crystal  symmetry  functional  result
CaScMg6  P-6m2  r²SCAN  mean Bader charge (Ca) 1.18 e; mean Bader charge (Sc) 0.96 e; mean Bader charge (Mg) -0.36 e
CaCuGe  P63/mmc  r²SCAN  mean Bader charge (Ca) 1.42 e; mean Bader charge (Cu) -0.46 e; mean Bader charge (Ge) -0.96 e